{"compound": "isolated Co atom on defective free-standing ML 1T-PtS2 (one V_S, upper S sublayer)", "system": "transition state for permeation through the layer", "method": "r²SCAN+rVV10", "height above the sheet's mid-plane [Å]": 0.42, "Bader charge of Co [e]": 0.73, "Hirshfeld moment of Co [μB]": 2.24, "net spin moment [μB]": 3, "shortest Co-Pt distance [Å]": 2.28, "shortest Co-S distance [Å]": 2.33}
{"compound": "single Sn atom on S-deficient freestanding monolayer 1H-WS2, two neighbouring S atoms removed from the top surface", "system": "landing site for approach from below", "method": "r²SCAN+rVV10", "remark": "this method missed its lab check", "height above the sheet's mid-plane [Å]": -3.71}
{"compound": "one Rh atom on free-standing monolayer 1H-WS2 with a vacancy of one W and three of its S neighbours (cut from the upper face)", "system": "where it lands from above", "method": "r²SCAN+rVV10", "remark": "this method missed its lab check", "height above the sheet's mid-plane [Å]": -0.03}
{"compound": "single Pb atom on a freestanding h-BN sheet, one layer thick, with one N atom removed", "system": "landing site when arriving from above", "method": "r²SCAN+rVV10", "remark": "this method missed its lab check", "height above the sheet's mid-plane [Å]": 2.14}